Computed values

GGA-PBEsol predicts that ScNi (Pm-3m) has a net spin moment of 0.0 Bohr magnetons per atom.
r2SCAN+rVV10 gives the (310) surface of antiperovskite La3PbC a WF of 2.6 eV.